Computed values

Si(100)-(2×1) with one OH and one H coadsorbed on each dimer in a non-alternating arrangement along the row, Cl atom (bonded to Si of the surface) of reacted PCl3 (split into Cl2P (on Si) and Cl (on Si)), areal coverage of 0.85 per square nanometer by r2SCAN ΔSCF on r2SCAN+rVV10 geometries (remark: not checked against measurements; the surface is metastable, as it has a lower form; other products may be lower) → core-level Cl 2p3/2 binding-energy shift (relative to Cl bonded to P in gaseous PCl3) -2.50 eV, initial-state part of the Cl 2p3/2 shift (relative to Cl bonded to P in gaseous PCl3) -0.71 eV, final-state (screening) part of the Cl 2p3/2 shift (relative to Cl bonded to P in gaseous PCl3) -1.79 eV
Si0.5Ge0.5(100)-(2×1), with one Cl on each dimer atom, Cl atom (in CH3AlCl; bonded to Al) of reacted AlMe2Cl (split into CH3AlCl2 (with Cl from the slab, on Cl) and CH3 (on Si)), coverage 0.82 per nm² by HSE06 ΔSCF on r2SCAN+rVV10 geometries (remark: not checked against measurements; one random arrangement of the alloy; other products may be lower) → core-level Cl 2p3/2 binding-energy shift (relative to Cl bonded to Al in gaseous AlMe2Cl) -1.11 eV
bare Cu(111) surface, Cl atom (in Cl3Mo; bonded to Mo, and to 2 Cu of the surface) of the adsorbed product of the step MoCl4* → MoCl3* + Cl* (earlier: MoCl5 dissociates at its bond to Cl), areal coverage of 1.14 per square nanometer by RPBE ΔSCF on r2SCAN+rVV10 geometries (remark: not checked against measurements; the product may have lower forms) → core-level Cl 2p3/2 binding-energy shift (relative to Cl bonded to H in gaseous HCl, after adding the adsorbate-free surface's work function) -4.22 eV
clean (1̄11)-oriented monoclinic ZrO₂ surface, Cl atom (bonded to Mo, and to Zr of the surface; Cl-Mo 2.70 Å, Cl-surface Zr 2.56 Å) of intact adsorbed MoOCl4, areal coverage of 0.75 per square nanometer by r2SCAN ΔSCF on r2SCAN+rVV10 geometries (remark: not checked against measurements; partly dissociated, with a bond stretched by over 18%) → core-level Cl 2p3/2 binding-energy shift (relative to Cl bonded to Mo in gaseous MoOCl4) -2.56 eV, initial-state part of the Cl 2p3/2 shift (relative to Cl bonded to Mo in gaseous MoOCl4) -1.70 eV, final-state (screening) part of the Cl 2p3/2 shift (relative to Cl bonded to Mo in gaseous MoOCl4) -0.86 eV
bare Pt(111), Cl atom (in Cl3MoO; bonded to Mo, and to Pt of the surface; one of 2 alike) of the adsorbed product of the step MoOCl4 → MoOCl3* + Cl*, coverage 0.94 per nm² by PBEsol ΔSCF on r2SCAN+rVV10 geometries (remark: not checked against measurements; the program warned about the relaxation's electronic state; the product may have lower forms) → core-level Cl 2p3/2 binding-energy shift (relative to Cl bonded to Mo in gaseous MoOCl4, after adding the adsorbate-free surface's work function) -1.77 eV
TaN(100) (cubic, clean, distorted), Cl atom (in Cl4MoO; bonded to Mo) of reacted MoOCl4 (split into Cl4Mo (on N and Ta) and O (on Ta)), areal coverage of 0.65 per square nanometer by PBEsol ΔSCF on r2SCAN+rVV10 geometries (remark: not checked against measurements; the thin slab distorts; the surface is metastable, as it has a lower form; the slab is probably too thin, so it may be 0.4 eV off; other products may be lower) → core-level Cl 2p3/2 binding-energy shift (relative to Cl bonded to Mo in gaseous MoOCl4, after adding the adsorbate-free surface's work function) -4.93 eV
hydroxylated wurtzite ZnO(0001), with 5.6 bridging OH per nm², Cl atom (bonded to Al, and to Zn of the surface; Cl-Al 2.46 Å, Cl-surface Zn 2.63 Å) of intact adsorbed AlCl3, coverage 0.92 per nm² by HSE06 ΔSCF on r2SCAN+rVV10 geometries (remark: not checked against measurements; the slab has an unscreened polarization field; partly dissociated, with a bond stretched by over 18%; at best metastable, as a reacted form is lower; a bond of the surface opens) → core-level Cl 2p3/2 binding-energy shift (relative to Cl bonded to Al in gaseous AlCl3) -5.13 eV
bare Ta(110) surface, Cl atom (bonded to 3 Ta of the surface; one of 2 alike) of reacted SiHCl3 (split into ClSi (on Ta), H (on Ta) and 2 × Cl (on Ta)), areal coverage of 0.81 per square nanometer by RPBE ΔSCF on r2SCAN+rVV10 geometries (remark: not checked against measurements; other products may be lower) → core-level Cl 2p3/2 binding-energy shift (relative to Cl bonded to Si in gaseous SiHCl3, after adding the adsorbate-free surface's work function) -2.19 eV
bare β-Ga₂O₃ (010) surface, Cl atom (bonded to 2 Ga of the surface) of reacted SiMe3Cl (split into C3H9Si (on O) and Cl (on Ga)), areal coverage of 0.73 per square nanometer by r2SCAN ΔSCF on r2SCAN+rVV10 geometries (remark: not checked against measurements; the surface is metastable, as it has a lower form; other products may be lower) → core-level Cl 2p3/2 binding-energy shift (relative to Cl bonded to Si in gaseous SiMe3Cl) 0.04 eV, initial-state part of the Cl 2p3/2 shift (relative to Cl bonded to Si in gaseous SiMe3Cl) 1.68 eV, final-state (screening) part of the Cl 2p3/2 shift (relative to Cl bonded to Si in gaseous SiMe3Cl) -1.64 eV
Ge(100)-(2×1) with one OH and one H coadsorbed on each dimer in a non-alternating arrangement along the row, Cl atom (in Cl3Ti; bonded to Ti; one of 3 alike) of the adsorbed product of the step O-H* + TiCl4 → O-TiCl3* + HCl, areal coverage of 0.78 per square nanometer by r2SCAN ΔSCF on r2SCAN+rVV10 geometries (remark: not checked against measurements; the product may have lower forms) → core-level Cl 2p3/2 binding-energy shift (relative to Cl bonded to Ti in gaseous TiCl4) -2.28 eV, initial-state part of the Cl 2p3/2 shift (relative to Cl bonded to Ti in gaseous TiCl4) -0.76 eV, final-state (screening) part of the Cl 2p3/2 shift (relative to Cl bonded to Ti in gaseous TiCl4) -1.52 eV
bare Rh(111) surface, Cl atom (bonded to Mo, and to 2 Rh of the surface; one of 2 alike) of intact adsorbed MoCl5, areal coverage of 1.01 per square nanometer by PBEsol ΔSCF on r2SCAN+rVV10 geometries (remark: not checked against measurements; includes a rearrangement of the slab) → core-level Cl 2p3/2 binding-energy shift (relative to Cl bonded to H in gaseous HCl, after adding the adsorbate-free surface's work function) -3.38 eV
bare alpha-Al₂O₃ (0001), Cl atom (bonded to Ta, and to Al of the surface; one of 3 alike) of intact adsorbed TaCl5, areal coverage of 0.73 per square nanometer by HSE06 ΔSCF on r2SCAN+rVV10 geometries (remark: not checked against measurements) → core-level Cl 2p3/2 binding-energy shift (relative to Cl bonded to Ta in gaseous TaCl5, a mean over 5 such atoms) -1.21 eV
hydroxylated monoclinic HfO2(-111), with 2.3 terminal OH and 2.3 bridging OH per nm², Cl atom (in Cl5W; bonded to W; Cl-W 2.32 Å; one of 2 alike) of reacted WCl6 (split into Cl5W (on Hf and O) and Cl (on Hf)), coverage 0.76 per nm² by r2SCAN ΔSCF on r2SCAN+rVV10 geometries (remark: not checked against measurements; other products may be lower; less sure, as electrons probably drifted into a level that the hole pulls down) → core-level Cl 2p3/2 binding-energy shift (relative to Cl bonded to W in gaseous WCl6) -1.91 eV, final-state (screening) part of the Cl 2p3/2 shift (relative to Cl bonded to W in gaseous WCl6) -0.87 eV
bare Mo(110) surface, Cl atom (bonded to W) of intact adsorbed WCl5, areal coverage of 0.89 per square nanometer by r2SCAN ΔSCF on r2SCAN+rVV10 geometries (remark: not checked against measurements; at best metastable, as a reacted form is lower; a charge-transfer final state, so the main line may lie higher) → core-level Cl 2p3/2 binding-energy shift (relative to Cl bonded to H in gaseous HCl, after adding the adsorbate-free surface's work function) -5.50 eV, final-state (screening) part of the Cl 2p3/2 shift (relative to Cl bonded to H in gaseous HCl, after adding the adsorbate-free surface's work function) -3.78 eV
amorphous SiO2 with 4.1 OH per nm², Cl atom (in a molecule with no bond to the surface; bonded to Si; one of 2 alike) of intact adsorbed SiMe2Cl2, coverage 0.69 per nm² by HSE06 ΔSCF on r2SCAN+rVV10 geometries (remark: not checked against measurements; one small patch, and a learned potential made the glass; the surface is metastable, as it has a lower form) → core-level Cl 2p3/2 binding-energy shift (relative to Cl bonded to Si in gaseous SiMe2Cl2) -0.36 eV
pristine (010) facet of Pnma NiSi (smallest lattice constant b), Cl atom (bonded to Si and Ni of the surface) of reacted NbCl5 (split into Cl3Nb (on Ni and Si), Cl (on Si) and Cl (on Ni and Si)), areal coverage of 0.89 per square nanometer by PBEsol ΔSCF on r2SCAN+rVV10 geometries (remark: not checked against measurements; the thin slab distorts; the surface is metastable, as it has a lower form; other products may be lower) → core-level Cl 2p3/2 binding-energy shift (relative to Cl bonded to Nb in gaseous NbCl5, a mean over 5 such atoms, after adding the adsorbate-free surface's work function) -2.79 eV